DFT results

At the r2SCAN+rVV10 level, La4InTe2Se [P2/m] shows a V/N of 32.9 Å3/atom. According to DFT (r2SCAN), Sr2RhAu3Ga4 [P-4m2] has a V/N of 20.6 Å3/atom. According to DFT (r2SCAN), SrRuIrSi2 [I-4m2] has a V/N of 18.1 Å3/atom. According to DFT (r2SCAN), SrLa3Ru [Cmmm] has a V/N of 38.0 Å3/atom.